one Cu solute atom at a top-plane substitutional site of the Rh(211) stepped surface; rev-vdW-DF2; Cu height above the topmost atoms of the clean surface -0.02 Å; off-site relaxation distance of copper 0.02 Å; nearest-neighbor Cu–Rh distance 2.59 Å; AIM atomic charge q_Cu 0.13 e; maximum host-atom displacement Δr_max 0.03 Å
the gas-phase reaction Hf(OMe)4(NMe3) → Hf(OMe)4 + NMe3; r2SCAN-D4//PBE0-D3(BJ) (remark: not checked against measurements); bond-breaking enthalpy at 298 K 72.8 kJ mol⁻¹
wurtzite AlN(0001) capacitor with Ti-terminated TiB₂(0001) electrodes under short-circuit boundary conditions, 8 cation planes thick, AlB2-type TiB2 strained to fit the film, abrupt single-domain model, at the interface that the polarization points toward; r2SCAN+rVV10 (remark: not checked against measurements); interplanar distance from the film's interfacial cation layer to the nearest electrode plane 2.26 Å; first-layer buckling of the electrode 0.00 Å; areal charge density σ of the nearer electrode half from Bader analysis 3.96 e/nm²; average Bader charge of the film's outermost N atoms -2.42 e; maximum protrusion of film nitrogen beyond the film's outermost cations -0.64 Å
surface-bound CH₃I on (001)-oriented, Mo/N-terminated beta-phase Mo₂N; detailed balance with unit sticking on rev-vdW-DF2 (remark: this method missed its lab check on binding energies); desorption rate constant at 200 °C, log10(k/s⁻¹) 3.2; desorption rate constant at 300 °C, log10(k/s⁻¹) 5.2; desorption rate constant at 400 °C, log10(k/s⁻¹) 6.5
InGaZnO4 [P2/m], Mg on Zn's site next to interstitial O, Ga and Zn ordered in rows, charge +2, atom: O with 2 O at 1.46 to 1.51 Å, 1 In at 2.29 Å and 1 Mg at 2.39 Å, part of the defect; r2SCAN; ground-state partial charge on oxygen from Bader analysis -0.17 e
reaction Ni(iPr-amd)2* → Ni(CH3CH(CH2)NC(CH3)NCH(CH3)CH3)(iPr-amd)* + H* on Al/Ni-terminated NiAl(110) precovered with 12.2 Al per nm², 1.64 nm² cell, iPr-amd: N,N'-diisopropylacetamidinate; rev-vdW-DF2 (remark: the surface itself rearranges); C-H bond length in the transition state (breaking bond) 1.52 Å; magnitude of the TS imaginary frequency with the slab atoms held fixed 1364 cm-1; total net Bader charge of the adsorbed species in the TS geometry -3.34 e
fluorinated monoclinic HfO2(001), with 7.6 bridging F per nm², etch step *HfF2 + HCl(g) → *HfF2-Cl + H (on 1 O) (HCl splitting its H-Cl bond), 1.06 nm² cell; r2SCAN+rVV10 (remark: not checked against measurements; the surface is metastable, as it has a lower form); reaction energy with the separated reactants as the zero of energy -1.43 eV
the gas-phase ion-pair formation e⁻ + AlMe(OSiH3) → Al(OSiH3)⁺ + CH3⁻ + e⁻; PBE0-D3(BJ)//ωB97X-D3(BJ) (remark: not checked against measurements); thermochemical threshold at 0 K 10.37 eV
Ru(101̄5) with adsorbed Ru(OH); rev-vdW-DF2 (remark: this method missed its lab check); E_form (ref. Ru(s), H₂O(g), H₂(g)) -0.52 eV
decomposition step of surface-bound cyclic C(CH₂)CCHCHCH to cyclic C(CH)CCHCHCH plus adsorbed H on Pt(111); optB88-vdW//rev-vdW-DF2 (remark: not checked against measurements); energy of reaction with all species adsorbed separately 0.33 eV
clean W(110), HfCl4 adsorbed on a full inhibitor layer of bis(dimethylamino)dimethylsilane (bound by SiMe2(NMe2)2 → SiC4H12N* + C2H6N*; 1.3 per nm²), 1.48 nm² supercell; optB88-vdW//r2SCAN+rVV10 (remark: not checked against measurements; it binds more strongly between the inhibitors); molecular adsorption energy (negative if bound) -0.52 eV
a (110) superlattice of rock-salt MgO and BeO, 7 and 1 cation planes in turn, stress-free; LDA (remark: not checked against measurements); energy with respect to 0.875 rock-salt MgO + 0.125 wurtzite BeO 133.0 meV per formula unit
a-InZnO (In:Zn = 1:3), Zn atom (bonded to 4 O; 3.67 Å from the defect) at interstitial H (charge +1; as a hydroxyl; nearest metals Zn at 2.1 Å, Zn at 2.4 Å, In at 2.6 Å, In at 2.7 Å and Zn at 2.7 Å); HSE06 on r2SCAN geometries (remark: such values missed their lab check; a learned potential made the glass; includes a lasting rearrangement of the glass); ⁶⁷Zn quadrupolar coupling constant C_Q 8.1 MHz
a-In–Ga–Zn–O with cation ratio In:Ga:Zn = 1:1:2, O atom (bonded to 1 In, 1 Ga and 2 Zn; 3.04 Å from the defect) at an O vacancy (charge 0; the missing O was bonded to 1 Ga and 2 Zn; nearest metals Ga at 1.5 Å, Zn at 1.6 Å, Zn at 1.7 Å, Zn at 3.2 Å and Ga at 3.3 Å); r2SCAN (remark: not checked against measurements; a learned potential made the glass; with the core hole its sign may differ); initial-state O 1s core-level binding energy shift relative to the O average in the defect-free film -0.04 eV; O 1s binding energy shift in the initial-state approximation, relative to the same atom without the defect 0.00 eV
gas-phase reaction Fe(dmamp)3 → Fe(dmamp)2 + dmamp, dmamp: 1-dimethylamino-2-methyl-2-propoxo; a collision-limit estimate on r2SCAN-D4//PBE0-D3(BJ) (remark: not checked against measurements; a ground state's spin is unsure); log₁₀ of the upper-bound high-pressure-limit rate coefficient in s⁻¹ at 200 °C -7.1; log₁₀ of the upper-bound high-pressure-limit rate coefficient in s⁻¹ at 300 °C -2.1; log₁₀ of the upper-bound high-pressure-limit rate coefficient in s⁻¹ at 400 °C 1.5
wurtzite AlN [P63mc], C on Al's site, charge +2, spin 1/2, about Cs symmetry, nucleus: Al with 4 N at 1.86 to 1.88 Å, 1.88 Å from the atom with the most spin, mean of 2 alike; DD-PBE0 on HSE06 geometries; quadrupole coupling constant CQ(²⁷Al) -3.68 MHz; atomic spin population (Voronoi partitioning) 0.001 electrons